Calculated properties

PBEsol gives the band of the bend of GeH bonded to two Ge (the lower in wavenumber of 2 such; one mode per cell) at the reacting site after the step GeH3* → GeH* + H2(g) (at the two atoms of one dimer (Ge-GeH3 and Ge-H)) on Ge(001)-2×1 with all other surface sites capped by H (2.6 nm² supercell) (remark: not checked against measurements; the product may have lower forms) an infrared intensity (per cell, field normal to the surface) of 0.1 km/mol.